HSE run on monoclinic Sc₂CrC₂ (scandium chromium carbide) (C2/m), (001) surface plane, film thickness 22.0 Å (remark: doubtful: it includes the strain energy of another functional's geometry) finished: surface formation energy = 2.1 J m-2
r²SCAN run on tetragonal intermetallic NiCuAl₂(110) surface (P4/mmm), film thickness 6.1 Å finished: surface formation energy = 1.5 J m-2
rev-vdW-DF2 run on cubic Cs₂RbGaF₆ (cesium rubidium gallium fluoride) (Fm3̄m), (110) surface plane, film thickness 12.9 Å (remark: doubtful: it includes the strain energy of another functional's geometry) finished: surface formation energy = 0.4 J m-2
MACE-MPA-0 (machine-learned potential) run on hexagonal ordered Sc₂In₀.₅Al₀.₅(112̄0) surface (P6̄m2), film thickness 9.8 Å finished: surface formation energy = 1.1 J m-2
GGA-PBEsol run on cubic intermetallic CsNa₂Bi(110) surface (Fm3̄m), film thickness 5.7 Å (remark: doubtful: the cells may differ in a second way, such as a distortion that only some of them made, so their differences needn't come from the stated change) finished: surface formation energy = 0.1 J m-2
LDA run on trigonal ZrHf₂C₂N(112̄0) surface (P3m1), film thickness 4.9 Å (remark: doubtful: it includes the strain energy of another functional's geometry) finished: surface formation energy = 4.0 J m-2
PET-OMat-S (machine-learned potential) run on orthorhombic intermetallic SrMgAgAl₂(010) surface (Imm2), film thickness 6.8 Å finished: surface formation energy = 0.7 J m-2
vdW-DF run on orthorhombic intermetallic SrZn₂Al₅(010) surface (Immm), film thickness 14.6 Å (remark: doubtful: it includes the strain energy of another functional's geometry) finished: surface formation energy = 0.8 J m-2